Q: What does r2SCAN give for Nb2SeSBr2 in Imm2?
A: The number of electrons in occupied 4p states per Br atom is 5.3 and the occupied Br 4p band center relative to the valence band maximum is -3.99 eV.